Ba2ScBiO6 in R-3, on the lattice of Pb2ScBiO6 | WC (remark: doubtful) | hole mass (harmonic mean over directions): 1.218 m_e
Ag2CaLa2S6Sr in Pm | r2SCAN (remark: doubtful) | hole mass (harmonic mean over directions): 1.296 m_e
C5H5BrClN in Pca2_1, at 1.5 GPa | r2SCAN (remark: doubtful) | hole mass (harmonic mean over directions): 3.413 m_e
C6H7NO3 in P2_1/m | HLE17 (remark: doubtful) | hole mass (harmonic mean over directions): 3.301 m_e
silicon(IV) selenide in I-42d, at 6 GPa | LDA | hole mass (harmonic mean over directions): 0.377 m_e
Ge3SeTe2 in P3m1 | LDA (remark: doubtful) | hole mass (harmonic mean over directions): 0.063 m_e
hcp argon in P6_3/mmc | r2SCAN+rVV10 | hole mass (harmonic mean over directions): 2.510 m_e
As4O7S in P-1, at 4.5 GPa | SOGGA (remark: doubtful) | hole mass (harmonic mean over directions): 1.028 m_e